crystal, case, method, remark, result
H_i in a-In-Zn-O (In:Zn = 5:1), "28 sampled sites that can trap electrons, Fermi level at the conduction band minimum", HISS, a learned potential made the glass, proportion of sites with a stable charge of +1 100 %
H interstitial in amorphous In-Ga-Zn-O (In:Ga:Zn = 2:3:1), "32 sampled sites that can trap electrons, Fermi level at the conduction band minimum", HISS, a learned potential made the glass, proportion of sites with a stable charge of +1 75 %; proportion of sites with a stable charge of -1 25 %
interstitial H in amorphous In-Ga-Zn oxide (In:Ga:Zn = 5:1:6), "28 sampled sites that can trap electrons, Fermi level at the conduction band minimum", DFT-r2SCAN, a learned potential made the glass, proportion of sites with a stable charge of +1 100 %
O vacancy capturing one H in amorphous Ga-Zn-O (Ga:Zn = 5:1), "24 sampled sites that can trap electrons, Fermi level at the conduction band minimum", DFT-HSE06, a learned potential made the glass; not checked against measurements, proportion of sites with a stable charge of +1 67 %; proportion of sites with a stable charge of -1 33 %
interstitial H in amorphous In-Ga oxide (In:Ga = 1:5), "32 sampled sites that can trap electrons, Fermi level at the conduction band minimum", HISS, a learned potential made the glass, proportion of sites with a stable charge of +1 56 %; proportion of sites with a stable charge of -1 44 %
H_i in a-In-Zn-O (In:Zn = 2:1), "27 sampled sites that can trap electrons, Fermi level at the conduction band minimum", HSE06 (relaxed in HSE06), a learned potential made the glass, proportion of sites with a stable charge of +1 100 %
interstitial H in amorphous In-Ga-Zn oxide (In:Ga:Zn = 2:2:1), "32 sampled sites that can trap electrons, Fermi level at the conduction band minimum", HISS, a learned potential made the glass, proportion of sites with a stable charge of +1 91 %; proportion of sites with a stable charge of -1 9 %
O vacancy capturing one H in amorphous In-Zn-O (In:Zn = 1:5), "17 sampled sites that can trap electrons, Fermi level at the conduction band minimum", DD-PBE0, a learned potential made the glass; not checked against measurements, proportion of sites with a stable charge of +1 94 %; proportion of sites with a stable charge of -1 6 %
H_O (one H on an O site) in amorphous In-Ga-Zn oxide with In:Ga:Zn = 10:1:1, "18 sampled sites that can trap electrons, Fermi level at the conduction band minimum", DFT-r2SCAN, a learned potential made the glass; not checked against measurements, proportion of sites with a stable charge of +1 100 %
H interstitial in amorphous In-Ga-Zn-O (In:Ga:Zn = 1:4:1), "32 sampled sites that can trap electrons, Fermi level at the conduction band minimum", DFT-HSE06, a learned potential made the glass, proportion of sites with a stable charge of +1 94 %; proportion of sites with a stable charge of -1 6 %
H interstitial in amorphous In-Ga-Zn-O (In:Ga:Zn = 1:2:1), "32 sampled sites that can trap electrons, Fermi level at the conduction band minimum", DFT-r2SCAN, a learned potential made the glass, proportion of sites with a stable charge of +1 100 %